SiO2 (amorphous, OH surface density 4.1/nm²), etch step (*O)2SiF2 + H2(g) → (*O)SiHF2 + *OH (H2 breaking the Si-O back bond; once the site has reacted with 1 HF), fourfold-coordinated Si, initially 1.57/1.58 Å from its F neighbors and 1.60/1.61 Å from its O neighbors, 1.61 Å bond dissociates, 1.45 nm² simulation cell / HSE06-D3(BJ)//r2SCAN+rVV10 with a CCSD(T) cluster correction (remark: r2SCAN+rVV10 missed its lab check on barriers; one patch of a glass that a learned potential made; one site of one small amorphous model; the surface is metastable, as it has a lower form) / ΔE‡ relative to the adsorbed reactants 2.63 eV / saddle-point energy relative to the separated-reactant asymptote 2.58 eV / backward barrier 1.78 eV
Si(100)-(2×1), with one H on each dimer atom, etch step (*Si)2(*SiH)SiH + HF(g) + HF(g) → (*Si)2(*SiH)SiF + HF(g) + H2(g) (HF replacing H, with a second HF as the proton's relay), 1.18 nm² cell / ωB97M-V//r2SCAN+rVV10 (remark: r2SCAN+rVV10 missed its lab check on barriers) / intrinsic barrier from the adsorbed state 1.45 eV / saddle-point energy relative to the separated reactants 0.95 eV / E_TS − E_products(ads) 2.32 eV